Calculated properties

1. Ga3P2N [Cc, #9], +2% uniaxial strain along [100]: DFT (PBEsol) maximum first-shell bond length around nitrogen 2.034 Å, average Poisson strain -0.461 %
2. Ge3Si3N8 [Imm2], +0.75% uniaxial strain along [100]: DFT (PBE) maximum first-shell bond length around nitrogen 2.010 Å, average Poisson strain -0.136 %
3. ordered In0.5Ga0.25Al0.25N [Cm, #8], +2.4% biaxial strain in the (001) plane: DFT (PBEsol) maximum first-shell bond length around nitrogen 2.200 Å, strain perpendicular to the (001) plane -2.130 %
4. Sr2CrN3 [P-1, #2]: DFT (r2SCAN) maximum first-shell bond length around nitrogen 1.881 Å
5. Zn2HfSnN4 [Pc, #7], -0.75% uniaxial strain along [010]: DFT (PBE) maximum first-shell bond length around nitrogen 2.104 Å, average Poisson strain 0.229 %
6. Al2InN3 [Cmc21, #36]: DFT (PBE) maximum first-shell bond length around nitrogen 1.917 Å
7. HfZrTiN3 [Imm2], +1.5% uniaxial strain along [100]: DFT (PBEsol) maximum first-shell bond length around nitrogen 2.287 Å, average Poisson strain -0.385 %
8. Zr5TiN6 [C2/m, #12], +3% uniaxial strain along [001]: DFT (PBEsol) maximum first-shell bond length around nitrogen 2.347 Å, average Poisson strain -0.782 %
9. ordered Ga0.75Al0.25N [Pm, #6], -1.2% uniaxial strain along [010]: DFT (PBEsol) maximum first-shell bond length around nitrogen 1.959 Å, average Poisson strain 0.292 %
10. ordered AlTa0.5Nb0.5N2O [P1, #1], -2.4% uniaxial strain along [100]: DFT (PBE) maximum first-shell bond length around nitrogen 1.975 Å, average Poisson strain 0.639 %
11. InGaN2 [Cm], -1% uniaxial strain along [010]: DFT (PBEsol) maximum first-shell bond length around nitrogen 2.174 Å, average Poisson strain 0.269 %
12. YSc3AlN5 [Cm], +1% biaxial strain in the (010) plane: DFT (PBEsol) (remark: doubtful) maximum first-shell bond length around nitrogen 2.486 Å